Computed values

trigonal Te in P3_121, No. 152, F_Te defect | DFT-HSE06 (remark: an unsure finite-size correction; a charge may not be stable; this method missed its lab check on levels) | 0–0 transition energy for electron capture starting from charge state 0 0.47 eV | Franck–Condon shift for electron capture at charge 0 0.26 eV | mean phonon energy ħω for electron capture at q = 0 11 meV | lower limit of the Huang-Rhys parameter for electron capture at q = 0 23.4 | configuration-coordinate crossing-point barrier for electron capture by the 0 charge state 0.04 eV
Dy2O3 in Ia-3, Ta on Dy's site, on the 24d site with 6 O neighbours at a mean 2.28 Å | r²SCAN with HSE06 band edges (remark: a charge may not be stable) | ZPL for capture of a valence-band hole (initial charge state +1) 4.60 eV | reorganisation energy λ for hole capture by a centre of charge +1 1.03 eV | average phonon energy for hole capture in charge state +1 70 meV | lower bound on the Huang–Rhys factor S for hole capture in charge state +1 14.7 | classical nonradiative hole-trapping barrier (defect charge +1 before capture) 3.11 eV | full width at half maximum of the emission band at 300 K for hole capture at charge +1 0.68 eV
alpha-AlF3 in R-3c, interstitial Ru | r²SCAN with HSE06 band edges (remark: a lower state may be missing; an unsure finite-size correction; the guest may have taken a host atom's site) | 0–0 transition energy for electron capture starting from charge state +3 7.04 eV | Franck–Condon shift for electron capture at charge +3 1.38 eV | FWHM at 300 K of the luminescence from electron capture by a centre of charge +3 0.70 eV
zinc-blende InP in F-43m, interstitial Al | r²SCAN+rVV10 with HSE06 band edges (remark: a lower state may be missing; an unsure finite-size correction) | ZPL for capture of a valence-band hole (initial charge state +2) 0.73 eV | reorganisation energy λ for hole capture by a centre of charge +2 0.18 eV | average phonon energy for hole capture in charge state +2 27 meV | lower bound on the Huang–Rhys factor S for hole capture in charge state +2 6.7 | classical nonradiative hole-trapping barrier (defect charge +2 before capture) 0.42 eV | full width at half maximum of the emission band at 300 K for hole capture at charge +2 0.24 eV
alpha-BeO, H_O defect | r²SCAN with HSE06 band edges (remark: the carriers may be the host's own; this method missed its lab check on levels) | ZPL for capture of a valence-band hole (initial charge state -1) 6.96 eV | reorganisation energy λ for hole capture by a centre of charge -1 2.71 eV | full width at half maximum of the emission band at 300 K for hole capture at charge -1 1.15 eV
h-BN in P63/mmc, Ta on B's site | DD-RSH-CAM | ZPL for capture of a valence-band hole (initial charge state 0) 3.80 eV | reorganisation energy λ for hole capture by a centre of charge 0 0.52 eV | average phonon energy for hole capture in charge state 0 118 meV | lower bound on the Huang–Rhys factor S for hole capture in charge state 0 4.4 | classical nonradiative hole-trapping barrier (defect charge 0 before capture) 5.17 eV | photoluminescence peak energy for radiative recombination of a valence-band hole with the defect in charge state 0 3.28 eV
cassiterite (SnO2), Re on Sn's site | DD-RSH-CAM | ZPL for capture of a valence-band hole (initial charge state +1) 2.36 eV | reorganisation energy λ for hole capture by a centre of charge +1 0.86 eV | average phonon energy for hole capture in charge state +1 88 meV | lower bound on the Huang–Rhys factor S for hole capture in charge state +1 9.8 | classical nonradiative hole-trapping barrier (defect charge +1 before capture) 0.66 eV | photoluminescence peak energy for radiative recombination of a valence-band hole with the defect in charge state +1 1.50 eV
zincblende GaAs in F-43m, No. 216, Pt_i defect | DD-RSH-CAM (remark: a lower state may be missing; this method missed its lab check on levels) | 0–0 transition energy for electron capture starting from charge state +1 1.41 eV